Calculated properties

Crystal, Space group, Functional, Remark, Elastic constant C44 [GPa], Poisson's ratio (Hill average)
CoAlCu2, P4mm, EAM (force field), doubtful: it relaxed to a cell whose proportions differ from the given one's by over 8%, 74.11, 0.365